Computed values

Formula, Symmetry, Case, Method, Remark, Result, expt.
SrCrCoPdP3, P21/m, -, DFT (r2SCAN), -, crystal density 5.71 g/cm³; E_hull (compound itself excluded from the hull) 155 meV atom⁻¹; atomisation energy per atom 4.11 eV/atom; DOS at the Fermi level 0.41 per eV per atom, -
GeSe, P213, -, DFT (r2SCAN), -, enthalpy of formation -0.17 eV/atom, GeSe (Pnma): formation enthalpy = -50.3 kJ/mol (298.15 K)
Cr5B4, Pnma, -, DFT (r2SCAN), the magnetic order is undecided, net magnetization 0.00 μB per atom, -
orthorhombic SnSc2O5, Pbcn, spin-unpolarized, DFT (r2SCAN), -, crystal density 4.50 g/cm³; atomisation energy per atom 6.26 eV/atom, -
orthorhombic MnTc2B, Cmcm, (010) slab, DFT (r2SCAN), -, surface energy γ 2.56 J m-2, -
triclinic ZrCrCoO5, P-1, -, r2SCAN+U, -, "maximum on-site magnetic moment 2.61 μ_B; magnetic polarization J 0.28 T; absolute spin polarisation at the Fermi level 100 %; lowest energy among non-FM spin configurations, referenced to FM -11 meV per magnetic atom", -
rhombohedral FeMnBiSrO6, R3, -, r2SCAN+U, -, enthalpy of formation -2.04 eV/atom, -
monoclinic WZrO4, P2/c, -, DFT (r2SCAN), -, enthalpy of formation -2.71 eV/atom, -
rhombohedral Nb3YC3, R3m, -, DFT (r2SCAN), -, net magnetization 0.00 μB per atom, -
rhombohedral HfSi2N4, R-3, -, DFT (r2SCAN), -, calculated energy gap 3.20 eV, -
TlAgHg2Si2O2F12, P1, -, DFT (r2SCAN), -, crystal density 7.00 g/cm³; E_hull (compound itself excluded from the hull) 38 meV atom⁻¹; atomisation energy per atom 3.87 eV/atom, -
rhombohedral Os3Fe6TiY2B6, R-3m, -, DFT (r2SCAN), -, enthalpy of formation -0.29 eV/atom, -